According to r²SCAN+rVV10, SiOF₂ [P2₁] has a highest phonon frequency of 1249 cm-1, a highest longitudinal phonon frequency at gamma of 1249 cm-1, a mean phonon frequency of 463 cm-1, a Debye temperature of the mean phonon frequency of 888 K, a widest phonon gap of 104 cm-1 and a zero point energy of 86.1 meV/atom. At the r²SCAN+rVV10 level, TlAuCl₄ (thallium tetrachloroaurate) [C2/c] shows a highest phonon frequency of 363 cm-1, a highest longitudinal phonon frequency at gamma of 358 cm-1, a mean phonon frequency of 146 cm-1, a Debye temperature of the mean phonon frequency of 281 K, a widest phonon gap of 124 cm-1 and a zero point energy of 27.2 meV/atom. According to r²SCAN+U, MgFeSiO₄ olivine has a highest phonon frequency of 1030 cm-1, a highest longitudinal phonon frequency at gamma of 1030 cm-1, a mean phonon frequency of 436 cm-1, a Debye temperature of the mean phonon frequency of 837 K, a widest phonon gap of 215 cm-1 and a zero point energy of 81.1 meV/atom. In experiments on it, the Debye temperature is 800 K (α (olivine), 350 to 700 K, calorimetric, mean from high-temperature heat capacity, 350-700 K, DSC). At the r2SCAN meta-GGA level, Y₃Sc₂Al₃O₁₂ garnet shows a highest phonon frequency of 834 cm-1, a mean phonon frequency of 404 cm-1, a Debye temperature of the mean phonon frequency of 776 K, a widest phonon gap of 50 cm-1, a zero point energy of 75.2 meV/atom and an isochoric specific heat at 298 K of 0.573 J/(g K). At the r²SCAN+U level, Ca₂TaWO₆ [R3] shows a highest phonon frequency of 808 cm-1, a highest longitudinal phonon frequency at gamma of 807 cm-1, a mean phonon frequency of 327 cm-1, a Debye temperature of the mean phonon frequency of 628 K, a widest phonon gap of 77 cm-1 and a zero point energy of 60.9 meV/atom. According to r2SCAN meta-GGA, moganite (SiO2) [C2/c] has a highest phonon frequency of 1254 cm-1, a highest longitudinal phonon frequency at gamma of 1254 cm-1, a mean phonon frequency of 567 cm-1, a Debye temperature of the mean phonon frequency of 1088 K, a widest phonon gap of 224 cm-1 and a zero point energy of 105.5 meV/atom. In experiments on SiO2 (amorphous), the Debye temperature is 499.3 K (298 K, from elastic constants, resonance). At the r²SCAN+rVV10 level, LaYTe₃ [Cmcm] shows a highest phonon frequency of 210 cm-1, a highest longitudinal phonon frequency at gamma of 210 cm-1, a mean phonon frequency of 103 cm-1, a Debye temperature of the mean phonon frequency of 198 K, a widest phonon gap of 0 cm-1 and a zero point energy of 19.2 meV/atom. At the r2SCAN meta-GGA level, Na2Cr2US6 [C2/m] (remark: has imaginary modes; may be too low, without LO-TO splitting) shows a highest phonon frequency of 349 cm-1. According to r²SCAN+rVV10, BiSe₂ (bismuth diselenide) [C2/m] has a highest phonon frequency of 244 cm-1, a mean phonon frequency of 109 cm-1, a Debye temperature of the mean phonon frequency of 210 K, a widest phonon gap of 44 cm-1, a zero point energy of 20.3 meV/atom and an isochoric specific heat at 298 K of 0.198 J/(g K). At the r2SCAN meta-GGA level, In(SeO₃)F [P1̄] shows a highest phonon frequency of 908 cm-1, a highest longitudinal phonon frequency at gamma of 907 cm-1, a mean phonon frequency of 333 cm-1, a Debye temperature of the mean phonon frequency of 638 K, a widest phonon gap of 40 cm-1 and a zero point energy of 61.9 meV/atom. According to r2SCAN meta-GGA, CaMg2AsP [P3m1] has a highest phonon frequency of 363 cm-1, a highest longitudinal phonon frequency at gamma of 363 cm-1, a mean phonon frequency of 211 cm-1, a Debye temperature of the mean phonon frequency of 405 K, a widest phonon gap of 0 cm-1 and a zero point energy of 39.3 meV/atom. According to r²SCAN+U, YNiO₃ (yttrium nickelate) [Pnma] (remark: has imaginary modes; may be too low, without LO-TO splitting) has a highest phonon frequency of 597 cm-1. At the r²SCAN+rVV10 level, spinel CdSc₂Se₄ shows a highest phonon frequency of 304 cm-1, a mean phonon frequency of 153 cm-1, a Debye temperature of the mean phonon frequency of 293 K, a widest phonon gap of 12 cm-1, a zero point energy of 28.5 meV/atom and an isochoric specific heat at 298 K of 0.319 J/(g K). According to r2SCAN meta-GGA, Ru₂TiGe [Fm3̄m] (remark: may be too low, without LO-TO splitting) has a highest phonon frequency of 364 cm-1. According to r2SCAN meta-GGA, BaCoOS [Cmcm] has a highest phonon frequency of 642 cm-1, a highest longitudinal phonon frequency at gamma of 642 cm-1, a mean phonon frequency of 209 cm-1, a Debye temperature of the mean phonon frequency of 401 K, a widest phonon gap of 112 cm-1 and a zero point energy of 38.9 meV/atom. At the r2SCAN meta-GGA level, SrCa2SbN [P4/mmm] shows a highest phonon frequency of 471 cm-1, a highest longitudinal phonon frequency at gamma of 418 cm-1, a mean phonon frequency of 182 cm-1, a Debye temperature of the mean phonon frequency of 349 K, a widest phonon gap of 0 cm-1 and a zero point energy of 33.9 meV/atom.